Task: estimate the HSE06 hybrid DFT result for Au3Sn3Bi (R-3, no. 148).
Answer: electronic density of states near the Fermi level (within about 0.4 eV) 0.364 states/eV per atom

Q: What does r2SCAN+D3(BJ) give for a neutral Ta vacancy in TaSn2S2Se4 (P3m1) (36-atom cell)?
A: The mean radial displacement of the defect's first coordination shell (positive outward) is 0.046 Å and the maximum atomic displacement in the host lattice is 0.142 Å.

Q: What does HSE06 hybrid DFT give for Ba3Pt7Cu2 (R-3m, no. 166)?
A: The electronic density of states near the Fermi level (within about 0.4 eV) is 0.267 states/eV per atom.

Q: What does DFT (PBEsol) give for Hf substituting for Ta in Li2TaBiO6 (R3) (1 in 7) (remark: doubtful: the moment doesn't fit the electron count, so bands are partly filled on this k-mesh)?
A: The total spin magnetic moment of the cell is 0.878 μB and the largest atomic spin magnetic moment is 0.043 μB.

Task: estimate the HSE06 hybrid DFT result for Fe substituting for V in a sheet of VPdTe4 (1 in 6) (remark: doubtful).
Answer: workfunction 4.71 eV

Q: What does HSE06 hybrid DFT give for KScO2 (P6_3/mmc, no. 194)?
A: The calculated widest DOS gap near the Fermi level E_F is 5.426 eV and the calculated gap between the highest occupied and lowest unoccupied levels is 5.426 eV.

Q: What does HSE06 hybrid DFT give for La on the Ba site (10-fold site) in BaIrO3 (C2/c, no. 15) (substituted fraction x = 1/6)?
A: The electronic density of states near the Fermi level (within about 0.4 eV) is 0.364 states/eV per atom.

Task: estimate the MACE-MPA-0 (machine-learned potential) result for BaMn2PAs (I4mm).
Answer: enthalpy of formation -0.70 eV atom⁻¹